First-principles data

compound; symmetry; method; interband contribution to ε_2 at 3 eV; interband contribution to ε_2 at 5 eV
Nb12ZnSn3; Pmmm; r²SCAN; 20; 9.9